DFT results

compound & space group & functional & result \\
\hline
orthorhombic cesium neptunium fluoride (CsNpF$_4$) & Pnma & r2SCAN+U & principal EFG component V$_{zz}$ at the Cs site 8.35 ×10²¹ V/m²; Cs quadrupolar asymmetry parameter η$_Q$ 0.77; abs(C$_Q$) for Cs 0.693 MHz; highest nuclear quadrupole resonance frequency of cesium 0.139 MHz \\
Ta4BS5 & C2/m & r2SCAN & principal EFG component V$_{zz}$ at the B site -0.38 ×10²¹ V/m²; B quadrupolar asymmetry parameter η$_Q$ 0.39; abs(C$_Q$) for B 0.373 MHz; highest nuclear quadrupole resonance frequency of boron 0.191 MHz \\
HfFe3B2 & P6/mmm & r2SCAN & principal EFG component V$_{zz}$ at the Hf site -4.02 ×10²¹ V/m²; Hf quadrupolar asymmetry parameter η$_Q$ 0.00; abs(C$_Q$) for Hf 328 MHz; highest nuclear quadrupole resonance frequency of hafnium 70.2 MHz; principal EFG component V$_{zz}$ at the Fe site -3.85 ×10²¹ V/m²; Fe quadrupolar asymmetry parameter η$_Q$ 0.42 \\
monoclinic barium cadmium tin fluoride (BaCdSn$_2$F$_8$) & P2/m & r2SCAN+rVV10 & principal EFG component V$_{zz}$ at the Sn site -20.3 ×10²¹ V/m²; Sn quadrupolar asymmetry parameter η$_Q$ 0.06 \\